Bi2AsS2 (C2/m), (20-1) surface plane
functional: r2SCAN+rVV10
valence band maximum below the vacuum level: 4.25 eV